Relaxed structures from a DFT study of Zr(NEtMe)4 adsorbed on chlorinated rutile TiO2(110), with 2.6 terminal Cl and 2.6 bridging Cl per nm²

They can include metastable forms and reference structures, such as a clean host or a free molecule. Learned potentials proposed many of the starting structures, and made any amorphous part.

A slab (C12Cl12H56N4O150Ti72Zr), relaxed in r2SCAN+rVV10 with the first 108 atoms held:
307
Lattice="17.7045 0 0 0 12.9648 0 0 0 35" pbc="T T F"
H 0.857 6.479 5
H 3.808 6.479 5
H 6.759 6.479 5
H 9.71 6.479 5
H 12.66 6.479 5
H 15.611 6.479 5
H 0.857 12.962 5
H 3.808 12.962 5
H 6.759 12.962 5
H 9.71 12.962 5
H 12.66 12.962 5
H 15.611 12.962 5
H 2.945 4.038 5.433
H 5.896 4.038 5.433
H 8.846 4.038 5.433
H 11.797 4.038 5.433
H 14.748 4.038 5.433
H 17.698 4.038 5.433
O 2.939 6.291 5.391
O 5.889 6.291 5.391
O 8.84 6.291 5.391
O 11.791 6.291 5.391
O 14.742 6.291 5.391
O 17.692 6.291 5.391
H 2.945 10.521 5.433
H 5.896 10.521 5.433
H 8.846 10.521 5.433
H 11.797 10.521 5.433
H 14.748 10.521 5.433
H 17.699 10.521 5.433
O 2.938 12.774 5.391
O 5.889 12.773 5.391
O 8.84 12.773 5.391
O 11.791 12.773 5.391
O 14.742 12.773 5.391
O 17.692 12.774 5.391
O 0 3.241 6.001
O 2.951 3.241 6.001
O 5.902 3.241 6.001
O 8.852 3.241 6.001
O 11.803 3.241 6.001
O 14.754 3.241 6.001
O 0 9.724 6.001
O 2.951 9.724 6.001
O 5.901 9.724 6.001
O 8.852 9.724 6.001
O 11.803 9.724 6.001
O 14.754 9.724 6.001
Ti 0 0 7.27
Ti 2.951 0 7.27
Ti 5.902 0 7.27
Ti 8.852 0 7.27
Ti 11.803 0 7.27
Ti 14.754 0 7.27
O 1.475 1.269 7.27
O 4.426 1.269 7.27
O 7.377 1.269 7.27
O 10.328 1.269 7.27
O 13.278 1.269 7.27
O 16.229 1.269 7.27
Ti 1.475 3.241 7.27
Ti 4.426 3.241 7.27
Ti 7.377 3.241 7.27
Ti 10.328 3.241 7.27
Ti 13.278 3.241 7.27
Ti 16.229 3.241 7.27
O 1.475 5.214 7.27
O 4.426 5.214 7.27
O 7.377 5.214 7.27
O 10.328 5.214 7.27
O 13.278 5.214 7.27
O 16.229 5.214 7.27
Ti 0 6.482 7.27
Ti 2.951 6.482 7.27
Ti 5.902 6.482 7.27
Ti 8.852 6.482 7.27
Ti 11.803 6.482 7.27
Ti 14.754 6.482 7.27
O 1.475 7.751 7.27
O 4.426 7.751 7.27
O 7.377 7.751 7.27
O 10.328 7.751 7.27
O 13.278 7.751 7.27
O 16.229 7.751 7.27
Ti 1.475 9.724 7.27
Ti 4.426 9.724 7.27
Ti 7.377 9.724 7.27
Ti 10.328 9.724 7.27
Ti 13.278 9.724 7.27
Ti 16.229 9.724 7.27
O 1.475 11.696 7.27
O 4.426 11.696 7.27
O 7.377 11.696 7.27
O 10.328 11.696 7.27
O 13.278 11.696 7.27
O 16.229 11.696 7.27
O 0 3.241 8.538
O 2.951 3.241 8.538
O 5.902 3.241 8.538
O 8.852 3.241 8.538
O 11.803 3.241 8.538
O 14.754 3.241 8.538
O 0 9.724 8.538
O 2.951 9.724 8.538
O 5.901 9.724 8.538
O 8.852 9.724 8.538
O 11.803 9.724 8.538
O 14.754 9.724 8.538
O 0.01 6.462 9.289
O 2.963 6.468 9.296
O 5.893 6.469 9.282
O 8.884 6.468 9.275
O 11.834 6.464 9.313
O 14.734 6.458 9.307
O 2.98 12.947 9.315
O 5.882 12.942 9.309
O 8.862 12.944 9.288
O 0.035 12.95 9.278
O 11.817 12.95 9.294
O 14.748 12.952 9.282
Ti 7.385 6.466 10.353
Ti 16.164 6.47 10.447
Ti 16.232 12.946 10.363
Ti 7.332 12.954 10.444
Ti 10.364 -0.001 10.499
O 1.474 1.96 10.546
O 7.386 1.962 10.534
O 10.333 1.961 10.537
O 13.293 1.962 10.546
O 16.235 1.956 10.53
Ti 0.013 3.241 10.535
Ti 5.909 3.236 10.543
Ti 11.805 3.245 10.515
O 1.468 4.489 10.544
O 4.435 4.497 10.533
O 7.382 4.502 10.527
O 10.338 4.493 10.543
O 16.238 4.485 10.547
Ti 1.499 6.481 10.491
Ti 10.447 6.468 10.498
O 1.483 8.445 10.539
O 4.44 8.447 10.547
O 7.38 8.441 10.529
O 10.323 8.447 10.544
O 16.239 8.446 10.533
Ti 2.955 9.727 10.511
Ti 8.868 9.723 10.531
Ti 14.759 9.715 10.542
O 1.488 10.979 10.544
O 7.384 10.971 10.548
O 10.319 10.974 10.545
O 13.288 10.981 10.533
O 16.236 10.986 10.526
Ti 1.58 12.95 10.483
O 4.433 1.962 10.551
Ti 2.963 3.217 10.577
Ti 8.852 3.23 10.641
Ti 14.756 3.211 10.551
O 13.293 4.482 10.576
Ti 4.345 6.458 10.596
O 13.287 8.448 10.552
Ti 5.907 9.694 10.557
Ti 11.817 9.7 10.584
Ti 17.702 9.71 10.636
O 4.44 10.969 10.575
Ti 13.2 12.939 10.594
Ti 13.307 6.471 10.737
Ti 4.475 12.954 10.71
O 0.012 6.456 11.786
O 2.955 6.464 11.825
O 5.928 6.472 11.801
O 8.828 6.471 11.784
O 14.796 6.47 11.847
O 8.866 12.941 11.785
O 11.806 12.948 11.819
O 5.941 12.954 11.846
O 14.781 12.952 11.801
O 17.683 12.953 11.789
O 11.792 6.465 11.856
O 2.944 12.946 11.868
O 2.973 3.241 12.504
O 8.847 3.247 12.547
O 11.788 3.226 12.506
O 5.911 3.252 12.503
O 2.943 9.712 12.507
O 11.827 9.723 12.504
O 14.764 9.733 12.502
O 17.699 9.729 12.544
O 14.788 3.22 12.578
O 17.696 3.219 12.572
O 5.938 9.7 12.584
O 8.841 9.698 12.571
Ti 8.86 6.468 13.548
Ti 14.75 0.024 13.585
Ti 0.011 6.474 13.554
Ti 5.903 6.503 13.583
Ti 0.002 12.954 13.556
Ti 8.874 12.955 13.556
Ti 16.251 3.247 13.685
Ti 7.406 9.719 13.69
O 1.452 1.249 13.82
O 10.306 1.24 13.848
O 13.299 1.25 13.838
O 7.438 1.25 13.791
Ti 1.654 3.233 13.846
Ti 7.254 3.243 13.811
Ti 10.386 3.229 13.813
O 10.277 5.211 13.826
O 1.456 7.722 13.834
O 4.447 7.734 13.84
O 10.302 7.73 13.825
O 16.285 7.73 13.798
Ti 1.537 9.723 13.796
Ti 16.104 9.73 13.808
O 1.421 11.693 13.826
O 7.425 11.679 13.848
Ti 2.959 0.008 13.899
O 4.433 1.224 13.858
O 16.233 1.244 13.896
Ti 13.151 3.269 13.869
O 1.476 5.219 13.858
O 4.469 5.249 13.897
O 7.374 5.243 13.897
O 13.302 5.213 13.876
O 16.277 5.196 13.858
O 7.383 7.723 13.901
O 13.282 7.704 13.871
Ti 4.303 9.736 13.883
Ti 10.507 9.713 13.852
O 4.455 11.695 13.867
O 10.332 11.703 13.854
O 13.323 11.73 13.896
O 16.229 11.726 13.908
Ti 5.945 0.003 13.995
Ti 4.462 3.246 13.959
Ti 2.952 6.478 14.041
Ti 11.789 6.479 14.039
Ti 14.786 6.496 14.024
Ti 13.313 9.709 13.966
Ti 11.816 12.951 14.067
O 2.988 3.231 15.036
O 5.915 3.21 15.026
O 11.772 3.24 14.994
O 2.916 9.726 14.998
O 11.838 9.711 15.034
O 14.774 9.696 15.024
Cl 14.698 3.173 15.649
Cl 8.915 9.722 15.65
Cl 0.064 3.223 15.653
Cl 8.85 3.213 15.671
Cl 0.006 9.658 15.663
Cl 5.839 9.652 15.672
Cl 6.176 0.087 16.221
Cl 11.617 6.448 16.249
Cl 14.982 6.57 16.24
Cl 2.787 12.913 16.217
Cl 11.8 0.037 16.286
Cl 2.932 6.535 16.28
H 16.612 0.639 16.672
H 0.135 12.326 16.756
H 4.279 3.201 17.321
C 17.067 12.847 17.33
H 2.081 3.979 17.54
H 2.699 10.079 17.482
H 16.29 12.107 17.573
H 4.67 1.574 17.835
H 15.063 1.65 18.055
H 4.858 11.47 18.11
C 4.227 2.513 18.176
H 16.293 2.875 18.368
N 17.634 0.478 18.524
N 2.837 2.284 18.517
C 2.054 3.498 18.527
H 0.41 10.599 18.491
H 0.831 8.892 18.58
C 2.543 10.206 18.568
C 15.714 2.068 18.822
H 1.009 3.289 18.769
Zr 1.963 0.422 18.932
C 1.106 9.885 18.938
H 6.091 3.202 19.016
N 2.92 11.545 18.968
C 4.35 11.733 19.047
H 3.219 9.484 19.05
C 5.055 3.072 19.334
H 2.437 4.233 19.25
H 4.598 12.782 19.27
C 16.625 1.009 19.431
H 15.074 2.497 19.594
H 4.68 4.041 19.664
H 16.003 0.18 19.807
H 4.787 11.13 19.855
H 0.971 9.915 20.021
H 5.036 2.388 20.185
H 17.139 1.423 20.302
N 1.906 0.635 21.01
H 1.696 2.727 20.972
H 2.375 11.627 21.471
H 17.604 11.778 21.558
C 1.764 1.908 21.686
C 1.905 12.487 21.951
H 0.869 1.939 22.322
H 2.628 2.104 22.337
C 0.5 12.097 22.412
H 2.518 12.75 22.826
H 17.69 12.927 22.898
H 0.551 11.272 23.125

A slab (C12Cl12H56N4O150Ti72Zr, net moment 2 μB), relaxed in r2SCAN+rVV10 with the first 108 atoms held:
307
Lattice="17.7045 0 0 0 12.9648 0 0 0 35" pbc="T T F"
H 0.857 6.479 5
H 3.808 6.479 5
H 6.759 6.479 5
H 9.71 6.479 5
H 12.66 6.479 5
H 15.611 6.479 5
H 0.857 12.962 5
H 3.808 12.962 5
H 6.759 12.962 5
H 9.71 12.962 5
H 12.66 12.962 5
H 15.611 12.962 5
H 2.945 4.038 5.433
H 5.896 4.038 5.433
H 8.846 4.038 5.433
H 11.797 4.038 5.433
H 14.748 4.038 5.433
H 17.698 4.038 5.433
O 2.939 6.291 5.391
O 5.889 6.291 5.391
O 8.84 6.291 5.391
O 11.791 6.291 5.391
O 14.742 6.291 5.391
O 17.692 6.291 5.391
H 2.945 10.521 5.433
H 5.896 10.521 5.433
H 8.846 10.521 5.433
H 11.797 10.521 5.433
H 14.748 10.521 5.433
H 17.699 10.521 5.433
O 2.938 12.774 5.391
O 5.889 12.773 5.391
O 8.84 12.773 5.391
O 11.791 12.773 5.391
O 14.742 12.773 5.391
O 17.692 12.774 5.391
O 0 3.241 6.001
O 2.951 3.241 6.001
O 5.902 3.241 6.001
O 8.852 3.241 6.001
O 11.803 3.241 6.001
O 14.754 3.241 6.001
O 0 9.724 6.001
O 2.951 9.724 6.001
O 5.901 9.724 6.001
O 8.852 9.724 6.001
O 11.803 9.724 6.001
O 14.754 9.724 6.001
Ti 0 0 7.27
Ti 2.951 0 7.27
Ti 5.902 0 7.27
Ti 8.852 0 7.27
Ti 11.803 0 7.27
Ti 14.754 0 7.27
O 1.475 1.269 7.27
O 4.426 1.269 7.27
O 7.377 1.269 7.27
O 10.328 1.269 7.27
O 13.278 1.269 7.27
O 16.229 1.269 7.27
Ti 1.475 3.241 7.27
Ti 4.426 3.241 7.27
Ti 7.377 3.241 7.27
Ti 10.328 3.241 7.27
Ti 13.278 3.241 7.27
Ti 16.229 3.241 7.27
O 1.475 5.214 7.27
O 4.426 5.214 7.27
O 7.377 5.214 7.27
O 10.328 5.214 7.27
O 13.278 5.214 7.27
O 16.229 5.214 7.27
Ti 0 6.482 7.27
Ti 2.951 6.482 7.27
Ti 5.902 6.482 7.27
Ti 8.852 6.482 7.27
Ti 11.803 6.482 7.27
Ti 14.754 6.482 7.27
O 1.475 7.751 7.27
O 4.426 7.751 7.27
O 7.377 7.751 7.27
O 10.328 7.751 7.27
O 13.278 7.751 7.27
O 16.229 7.751 7.27
Ti 1.475 9.724 7.27
Ti 4.426 9.724 7.27
Ti 7.377 9.724 7.27
Ti 10.328 9.724 7.27
Ti 13.278 9.724 7.27
Ti 16.229 9.724 7.27
O 1.475 11.696 7.27
O 4.426 11.696 7.27
O 7.377 11.696 7.27
O 10.328 11.696 7.27
O 13.278 11.696 7.27
O 16.229 11.696 7.27
O 0 3.241 8.538
O 2.951 3.241 8.538
O 5.902 3.241 8.538
O 8.852 3.241 8.538
O 11.803 3.241 8.538
O 14.754 3.241 8.538
O 0 9.724 8.538
O 2.951 9.724 8.538
O 5.901 9.724 8.538
O 8.852 9.724 8.538
O 11.803 9.724 8.538
O 14.754 9.724 8.538
O 0.008 6.462 9.291
O 2.966 6.468 9.305
O 5.887 6.469 9.295
O 8.883 6.468 9.28
O 11.839 6.464 9.317
O 14.732 6.459 9.312
O 0.034 12.949 9.28
O 2.982 12.946 9.318
O 5.88 12.941 9.313
O 8.86 12.945 9.293
O 11.816 12.951 9.298
O 14.745 12.952 9.285
Ti 7.401 6.465 10.377
Ti 16.236 12.948 10.354
Ti 7.317 12.952 10.444
O 1.472 1.965 10.544
O 7.385 1.965 10.533
O 10.333 1.963 10.54
O 13.293 1.964 10.548
O 16.234 1.959 10.529
Ti 0.011 3.235 10.529
Ti 5.909 3.227 10.535
Ti 11.806 3.241 10.511
Ti 14.755 3.216 10.546
O 1.47 4.495 10.548
O 4.433 4.503 10.534
O 7.382 4.505 10.526
O 10.339 4.494 10.543
O 16.237 4.488 10.549
Ti 1.468 6.477 10.456
Ti 10.447 6.468 10.495
Ti 16.142 6.471 10.471
O 1.484 8.438 10.54
O 4.439 8.44 10.547
O 7.381 8.438 10.531
O 10.323 8.446 10.544
O 16.239 8.445 10.534
Ti 2.953 9.72 10.501
Ti 5.907 9.701 10.545
Ti 8.87 9.721 10.523
Ti 14.759 9.716 10.536
O 1.487 10.973 10.544
O 7.382 10.968 10.548
O 10.32 10.973 10.544
O 13.288 10.98 10.534
O 16.236 10.984 10.527
Ti 1.594 12.948 10.496
Ti 10.356 12.962 10.496
O 4.434 1.966 10.552
Ti 2.962 3.218 10.57
Ti 8.853 3.231 10.632
O 13.292 4.483 10.579
Ti 4.387 6.456 10.554
O 13.287 8.447 10.553
Ti 11.818 9.702 10.577
Ti 17.701 9.714 10.632
O 4.44 10.963 10.578
Ti 13.197 12.942 10.597
Ti 13.297 6.472 10.734
Ti 4.458 12.952 10.739
O 0.009 6.459 11.783
O 5.927 6.473 11.815
O 8.834 6.468 11.781
O 8.862 12.941 11.79
O 11.805 12.948 11.823
O 14.781 12.955 11.803
O 17.681 12.954 11.787
O 2.963 6.465 11.851
O 11.79 6.464 11.859
O 14.793 6.471 11.853
O 2.94 12.945 11.864
O 5.941 12.954 11.855
O 2.974 3.235 12.5
O 5.912 3.247 12.498
O 8.847 3.245 12.546
O 11.793 3.227 12.51
O 2.942 9.707 12.503
O 11.829 9.723 12.504
O 14.764 9.731 12.504
O 17.697 9.733 12.546
O 14.788 3.219 12.584
O 17.691 3.209 12.573
O 5.937 9.705 12.583
O 8.846 9.71 12.568
Ti 8.871 6.468 13.548
Ti 0.004 12.948 13.55
Ti 14.751 0.024 13.585
Ti 0.004 6.472 13.554
Ti 5.918 6.509 13.61
Ti 8.87 12.955 13.558
Ti 16.25 3.238 13.688
Ti 7.41 9.73 13.681
O 1.453 1.244 13.831
O 7.432 1.25 13.809
O 10.303 1.241 13.847
O 13.298 1.249 13.842
Ti 1.653 3.227 13.841
Ti 7.254 3.243 13.801
Ti 10.389 3.223 13.804
O 1.467 5.21 13.814
O 10.282 5.211 13.825
Ti 2.969 6.449 13.797
O 1.443 7.726 13.807
O 4.448 7.731 13.839
O 10.306 7.73 13.821
O 16.282 7.731 13.808
Ti 1.533 9.695 13.792
Ti 10.51 9.717 13.845
Ti 16.1 9.732 13.805
O 1.427 11.69 13.824
O 4.425 1.218 13.874
O 16.237 1.24 13.903
Ti 4.458 3.21 13.949
Ti 13.153 3.263 13.883
O 4.464 5.247 13.887
O 7.386 5.242 13.89
O 13.303 5.214 13.889
O 16.269 5.197 13.862
O 7.402 7.733 13.874
O 13.282 7.703 13.879
Ti 4.304 9.746 13.86
O 4.45 11.692 13.882
O 7.421 11.682 13.865
O 10.328 11.702 13.854
O 13.323 11.73 13.897
O 16.229 11.725 13.9
Ti 5.937 0.011 14.019
Ti 11.792 6.478 14.042
Ti 14.785 6.494 14.039
Ti 13.313 9.711 13.968
Ti 2.93 12.949 14.022
Ti 11.816 12.95 14.062
O 2.988 3.234 15.03
O 5.914 3.22 15.017
O 11.769 3.237 14.997
O 2.92 9.714 14.987
O 11.837 9.713 15.033
O 14.774 9.697 15.025
Cl 0.071 3.244 15.655
Cl 8.849 3.221 15.674
Cl 14.701 3.161 15.663
Cl 5.844 9.645 15.66
Cl 0.013 9.69 15.68
Cl 8.915 9.708 15.651
H 6.386 6.901 15.96
Cl 6.118 0.09 16.248
Cl 2.757 6.526 16.222
Cl 11.784 0.032 16.281
H 5.368 5.469 16.335
Cl 11.597 6.453 16.256
Cl 14.985 6.572 16.258
Cl 2.755 12.918 16.259
H 7.085 5.436 16.689
C 6.202 6.085 16.692
H 3.087 9.251 17.097
H 4.705 2.726 17.243
H 2.3 2.995 17.497
H 7.511 8.014 17.873
N 5.92 6.659 17.99
H 5.797 3.813 18.117
H 1.162 5.132 18.132
C 4.85 3.274 18.181
H 0.706 7.951 18.187
C 3.002 9.394 18.185
H 4.48 10.939 18.166
H 8.562 5.741 18.252
H 2.16 10.078 18.34
N 3.739 4.176 18.449
C 2.484 3.452 18.48
H 5.144 9.349 18.528
Zr 4.049 6.188 18.637
C 7.076 7.306 18.594
N 2.705 8.093 18.746
C 4.293 10.009 18.704
H 0.389 3.765 18.91
C 1.316 4.338 18.869
H 4.945 2.53 18.985
C 8.147 6.33 19.071
C 1.32 7.935 19.1
H 2.566 2.616 19.194
H 6.734 7.9 19.446
H 8.975 6.873 19.53
H 1.147 6.999 19.628
H 0.982 8.773 19.719
H 7.729 5.643 19.811
H 4.224 10.232 19.77
H 1.476 4.782 19.858
H 4.879 8.207 20.579
N 4.203 6.241 20.689
H 3.887 4.213 21.08
C 4.606 7.476 21.347
C 4.019 5.148 21.624
H 2.631 8.292 21.687
H 5.521 7.291 21.933
H 4.895 5.047 22.282
H 3.144 5.29 22.271
C 3.545 8.097 22.25
H 3.903 9.042 22.662
H 3.296 7.444 23.087

A slab (C12Cl12H56N4O150Ti72Zr, net moment 2 μB), relaxed in r2SCAN+rVV10 with the first 108 atoms held:
307
Lattice="17.7045 0 0 0 12.9648 0 0 0 35" pbc="T T F"
H 0.857 6.479 5
H 3.808 6.479 5
H 6.759 6.479 5
H 9.71 6.479 5
H 12.66 6.479 5
H 15.611 6.479 5
H 0.857 12.962 5
H 3.808 12.962 5
H 6.759 12.962 5
H 9.71 12.962 5
H 12.66 12.962 5
H 15.611 12.962 5
H 2.945 4.038 5.433
H 5.896 4.038 5.433
H 8.846 4.038 5.433
H 11.797 4.038 5.433
H 14.748 4.038 5.433
H 17.698 4.038 5.433
O 2.939 6.291 5.391
O 5.889 6.291 5.391
O 8.84 6.291 5.391
O 11.791 6.291 5.391
O 14.742 6.291 5.391
O 17.692 6.291 5.391
H 2.945 10.521 5.433
H 5.896 10.521 5.433
H 8.846 10.521 5.433
H 11.797 10.521 5.433
H 14.748 10.521 5.433
H 17.699 10.521 5.433
O 2.938 12.774 5.391
O 5.889 12.773 5.391
O 8.84 12.773 5.391
O 11.791 12.773 5.391
O 14.742 12.773 5.391
O 17.692 12.774 5.391
O 0 3.241 6.001
O 2.951 3.241 6.001
O 5.902 3.241 6.001
O 8.852 3.241 6.001
O 11.803 3.241 6.001
O 14.754 3.241 6.001
O 0 9.724 6.001
O 2.951 9.724 6.001
O 5.901 9.724 6.001
O 8.852 9.724 6.001
O 11.803 9.724 6.001
O 14.754 9.724 6.001
Ti 0 0 7.27
Ti 2.951 0 7.27
Ti 5.902 0 7.27
Ti 8.852 0 7.27
Ti 11.803 0 7.27
Ti 14.754 0 7.27
O 1.475 1.269 7.27
O 4.426 1.269 7.27
O 7.377 1.269 7.27
O 10.328 1.269 7.27
O 13.278 1.269 7.27
O 16.229 1.269 7.27
Ti 1.475 3.241 7.27
Ti 4.426 3.241 7.27
Ti 7.377 3.241 7.27
Ti 10.328 3.241 7.27
Ti 13.278 3.241 7.27
Ti 16.229 3.241 7.27
O 1.475 5.214 7.27
O 4.426 5.214 7.27
O 7.377 5.214 7.27
O 10.328 5.214 7.27
O 13.278 5.214 7.27
O 16.229 5.214 7.27
Ti 0 6.482 7.27
Ti 2.951 6.482 7.27
Ti 5.902 6.482 7.27
Ti 8.852 6.482 7.27
Ti 11.803 6.482 7.27
Ti 14.754 6.482 7.27
O 1.475 7.751 7.27
O 4.426 7.751 7.27
O 7.377 7.751 7.27
O 10.328 7.751 7.27
O 13.278 7.751 7.27
O 16.229 7.751 7.27
Ti 1.475 9.724 7.27
Ti 4.426 9.724 7.27
Ti 7.377 9.724 7.27
Ti 10.328 9.724 7.27
Ti 13.278 9.724 7.27
Ti 16.229 9.724 7.27
O 1.475 11.696 7.27
O 4.426 11.696 7.27
O 7.377 11.696 7.27
O 10.328 11.696 7.27
O 13.278 11.696 7.27
O 16.229 11.696 7.27
O 0 3.241 8.538
O 2.951 3.241 8.538
O 5.902 3.241 8.538
O 8.852 3.241 8.538
O 11.803 3.241 8.538
O 14.754 3.241 8.538
O 0 9.724 8.538
O 2.951 9.724 8.538
O 5.901 9.724 8.538
O 8.852 9.724 8.538
O 11.803 9.724 8.538
O 14.754 9.724 8.538
O 0.009 6.459 9.293
O 2.967 6.466 9.307
O 5.886 6.468 9.294
O 8.883 6.467 9.279
O 11.84 6.463 9.316
O 14.734 6.457 9.313
O 0.034 12.946 9.279
O 2.982 12.944 9.318
O 5.88 12.939 9.313
O 8.86 12.944 9.293
O 14.745 12.949 9.284
O 11.816 12.951 9.298
Ti 7.399 6.468 10.376
Ti 16.236 12.946 10.354
Ti 7.319 12.952 10.444
O 1.472 1.963 10.541
O 4.434 1.964 10.549
O 7.386 1.964 10.531
O 10.333 1.963 10.539
O 13.293 1.963 10.547
O 16.234 1.957 10.526
Ti 0.011 3.232 10.527
Ti 5.911 3.227 10.536
Ti 11.805 3.239 10.511
Ti 14.754 3.215 10.545
O 1.47 4.494 10.55
O 4.434 4.501 10.537
O 7.381 4.504 10.527
O 10.339 4.493 10.542
Ti 1.47 6.47 10.456
Ti 10.446 6.467 10.494
Ti 16.142 6.469 10.474
O 1.486 8.435 10.538
O 4.439 8.439 10.547
O 7.382 8.437 10.53
O 10.324 8.445 10.543
O 16.239 8.443 10.532
Ti 2.953 9.714 10.504
Ti 5.906 9.701 10.546
Ti 8.871 9.723 10.524
Ti 14.76 9.716 10.534
O 1.487 10.97 10.549
O 7.381 10.967 10.548
O 10.322 10.973 10.542
O 13.289 10.979 10.534
O 16.239 10.981 10.531
Ti 1.593 12.942 10.495
Ti 10.357 12.962 10.496
Ti 2.963 3.211 10.567
Ti 8.852 3.232 10.632
O 13.292 4.482 10.579
O 16.238 4.487 10.552
Ti 4.389 6.452 10.557
O 13.288 8.446 10.552
Ti -0.001 9.708 10.635
Ti 11.819 9.7 10.576
O 4.439 10.961 10.581
Ti 13.197 12.94 10.596
Ti 13.296 6.471 10.733
Ti 4.459 12.949 10.736
O 0.014 6.466 11.789
O 5.929 6.478 11.813
O 8.835 6.465 11.778
O 8.863 12.942 11.789
O 11.805 12.947 11.823
O 14.781 12.955 11.801
O 17.68 12.954 11.784
O 2.965 6.462 11.857
O 11.791 6.463 11.858
O 14.793 6.471 11.855
O 2.94 12.943 11.863
O 5.941 12.955 11.854
O 2.974 3.227 12.496
O 5.915 3.238 12.499
O 8.845 3.245 12.547
O 11.791 3.225 12.51
O -0.001 9.712 12.549
O 2.94 9.692 12.512
O 11.831 9.721 12.502
O 14.764 9.726 12.502
O 14.786 3.217 12.583
O 17.689 3.204 12.569
O 5.934 9.7 12.581
O 8.851 9.714 12.563
Ti 8.871 6.469 13.546
Ti 0.005 12.943 13.547
Ti 14.752 0.022 13.583
Ti 0.004 6.468 13.559
Ti 5.917 6.507 13.611
Ti 8.87 12.954 13.557
Ti 16.249 3.235 13.686
Ti 7.408 9.729 13.672
O 1.451 1.236 13.826
O 7.432 1.249 13.81
O 10.304 1.241 13.848
O 13.298 1.247 13.841
Ti 1.651 3.205 13.833
Ti 7.254 3.244 13.803
Ti 10.388 3.221 13.804
O 1.467 5.2 13.81
O 10.283 5.21 13.826
Ti 2.964 6.425 13.802
O 10.307 7.729 13.817
O 16.284 7.726 13.813
Ti 1.535 9.69 13.804
Ti 10.511 9.717 13.841
Ti 16.1 9.728 13.802
O 1.424 11.678 13.812
O 4.422 1.213 13.872
O 16.237 1.235 13.902
Ti 4.457 3.208 13.949
Ti 13.152 3.26 13.882
O 4.477 5.235 13.865
O 7.386 5.244 13.893
O 13.302 5.211 13.889
O 16.271 5.193 13.86
O 1.455 7.707 13.855
O 4.448 7.724 13.859
O 7.408 7.738 13.859
O 13.283 7.7 13.879
Ti 4.3 9.727 13.875
O 4.448 11.687 13.875
O 7.423 11.685 13.861
O 10.329 11.702 13.853
O 13.324 11.728 13.896
O 16.228 11.72 13.893
Ti 5.938 0.01 14.016
Ti 11.79 6.476 14.04
Ti 14.784 6.492 14.037
Ti 13.313 9.71 13.966
Ti 2.94 12.93 14.007
Ti 11.816 12.948 14.062
O 2.984 3.227 15.023
O 5.912 3.216 15.02
O 11.768 3.236 14.997
O 2.921 9.709 15.002
O 11.838 9.712 15.031
O 14.774 9.693 15.023
Cl 0.065 3.24 15.645
Cl 5.861 9.683 15.649
Cl 8.922 9.706 15.647
Cl 8.847 3.221 15.677
Cl 14.699 3.157 15.662
Cl 0.003 9.702 15.681
H 6.34 7.019 15.871
Cl 6.105 0.099 16.246
Cl 2.866 6.36 16.25
Cl 2.732 12.885 16.243
Cl 11.784 0.03 16.281
Cl 11.594 6.454 16.256
Cl 14.983 6.565 16.258
H 5.729 5.402 16.366
H 7.397 5.851 16.689
C 6.37 6.242 16.664
H 3.593 2.403 17.27
H 6.039 2.964 17.406
H 4.064 8.841 17.499
H 7.35 8.365 17.723
H 1.535 8.681 17.791
H 3.257 10.368 17.81
H 1.791 4.079 17.862
N 5.949 6.823 17.915
C 3.507 9.402 18.249
H 1.389 2.438 18.336
C 3.506 2.832 18.276
C 5.821 3.452 18.363
N 4.441 3.928 18.421
C 2.077 3.261 18.53
H 6.531 4.272 18.503
H 8.601 6.32 18.548
H 0.574 6.472 18.519
C 6.933 7.72 18.506
Zr 4.25 5.946 18.62
C 2.242 8.67 18.637
H 3.782 2.026 18.974
N 2.432 7.282 18.992
H 4.157 9.582 19.108
H 6.005 2.721 19.163
C 8.059 6.984 19.225
H 6.426 8.387 19.209
C 1.207 6.644 19.401
H 1.716 9.175 19.46
H 1.943 3.575 19.569
H 8.781 7.692 19.635
H 1.405 5.684 19.875
H 7.655 6.382 20.043
H 0.637 7.276 20.09
H 4.663 8.112 20.531
N 4.555 6.04 20.668
H 4.787 4.001 21.049
C 4.681 7.34 21.308
C 4.728 4.941 21.595
H 5.669 7.412 21.791
H 2.606 7.581 21.873
H 5.65 5.067 22.181
H 3.9 4.863 22.311
C 3.595 7.659 22.33
H 3.719 8.674 22.712
H 3.63 6.978 23.181

The free adsorbate (C12H32N4Zr), relaxed in r2SCAN+rVV10:
49
C12H32N4Zr
Zr -0.097 -0.363 -0.168
C 3.797 0.17 -0.007
C 2.631 0.874 -0.697
N 1.627 -0.024 -1.243
C 2.052 -0.709 -2.444
H 3.424 -0.443 0.817
H 4.339 -0.479 -0.697
H 4.507 0.895 0.395
H 3.013 1.532 -1.494
H 2.148 1.538 0.032
H 1.242 -1.335 -2.827
H 2.322 0.006 -3.237
H 2.922 -1.362 -2.286
C -0.239 1.266 3.664
C 0.662 0.904 2.485
N 0.358 -0.369 1.854
C 0.533 -1.503 2.734
H -0.113 0.571 4.495
H -1.288 1.251 3.362
H -0.001 2.266 4.032
H 0.569 1.696 1.729
H 1.714 0.92 2.821
H 1.54 -1.517 3.18
H 0.404 -2.437 2.181
H -0.189 -1.521 3.561
C -0.725 3.592 -1.13
C -1.217 2.231 -1.619
N -1.333 1.232 -0.574
C -2.449 1.455 0.324
H 0.264 3.495 -0.676
H -1.399 4.024 -0.389
H -0.652 4.298 -1.961
H -2.191 2.357 -2.121
H -0.521 1.857 -2.375
H -2.506 0.653 1.069
H -3.408 1.464 -0.217
H -2.374 2.399 0.883
C -3.177 -1.652 -1.48
C -2.087 -2.7 -1.356
N -0.878 -2.165 -0.774
C 0.144 -3.18 -0.595
H -4.067 -2.076 -1.947
H -2.838 -0.806 -2.082
H -3.458 -1.269 -0.497
H -1.869 -3.127 -2.349
H -2.455 -3.54 -0.745
H 0.417 -3.663 -1.545
H -0.168 -3.969 0.105
H 1.069 -2.74 -0.193
